PbF3, (001) film, about 9 Å thick, with Br for the outermost F by PBEsol → mean distance to the nearest neighbour 2.197 Å, distance from a replaced site to the nearest atom of the rest of the film 2.545 Å
MnPdS2 (R-3m), (11-20) surface, 6.2 Å film by r2SCAN → mean distance to the nearest neighbour 2.291 Å, distance between the film's outermost nuclei 5.151 Å, shortest distance between two atoms 2.256 Å
WRuNi2 (I4/mmm), (100) surface, 5.4 Å film by r2SCAN → mean distance to the nearest neighbour 2.516 Å, distance between the film's outermost nuclei 3.599 Å, shortest distance between two atoms 2.489 Å
ScZrRuIn (#99), (110) surface, 11.4 Å thick film by r2SCAN → mean distance to the nearest neighbour 2.808 Å, distance between the film's outermost nuclei 9.480 Å, shortest distance between two atoms 2.624 Å
BaScSn (#129), (100) surface, 9.9 Å thick film by r2SCAN → mean distance to the nearest neighbour 3.170 Å, distance between the film's outermost nuclei 8.114 Å, shortest distance between two atoms 2.910 Å
Sr3As2 (Immm), (100) surface, 6.8 Å film by r2SCAN → mean distance to the nearest neighbour 3.007 Å, distance between the film's outermost nuclei 4.725 Å, shortest distance between two atoms 2.938 Å
BaAg2SiS2Te2 (#5), (100) surface, 10.7 Å thick film by r2SCAN → mean distance to the nearest neighbour 2.495 Å, distance between the film's outermost nuclei 10.71 Å, shortest distance between two atoms 2.111 Å
In3Te (#123), (110) surface, 8.3 Å thick film by r2SCAN → mean distance to the nearest neighbour 3.305 Å, distance between the film's outermost nuclei 5.958 Å, shortest distance between two atoms 3.281 Å
Sc2NiGa, (110)-oriented film, around 9 Å in thickness, indices relative to the ordered structure's axes, outermost Ni exchanged for Pd by PBEsol → mean distance to the nearest neighbour 2.715 Å, height between the outermost atoms 7.071 Å, distance from a replaced site to the nearest atom of the rest of the film 2.618 Å
ordered In0.8Ga0.2Te0.6Se0.4 (#160), (010) surface, 6.3 Å thick film by PBEsol → mean distance to the nearest neighbour 2.752 Å, distance between the film's outermost nuclei 5.339 Å, shortest distance between two atoms 2.367 Å
Rh4CoGa5 (#123), (110) surface, 4.2 Å thick film by PBEsol → mean distance to the nearest neighbour 2.528 Å, distance between the film's outermost nuclei 2.411 Å, shortest distance between two atoms 2.431 Å
CsGdTe4 (P4/nbm), (100) surface, 10.2 Å film by PBEsol → mean distance to the nearest neighbour 3.025 Å, distance between the film's outermost nuclei 8.735 Å, shortest distance between two atoms 2.800 Å